compound	space group	system	theory	result
CN<sub>4</sub>Si<sub>2</sub>	Aea2	(001) in-plane biaxial strain of +2%	PBE	distance from Si to its farthest first-shell neighbor 1.765 Å; (001) out-of-plane strain -1.086 %
TiVSi4	F222	+2% biaxial strain in the (100) plane	r2SCAN	distance from Si to its farthest first-shell neighbor 2.814 Å; (100) out-of-plane strain -0.634 %